DFT results

[BEEF-vdW] B19 TiPd: net moment = 0.00 μB per atom
[r2SCAN+rVV10] B20 CrSi: energy of formation = -0.19 eV per atom [experiment: formation enthalpy = -15 kcal/mol (298 K)]